With DFT-r2SCAN, we obtain for Al₂InSc₂N₅ [No. 166] (remark: without LO-TO splitting) a highest zone-center phonon frequency of 735 cm-1.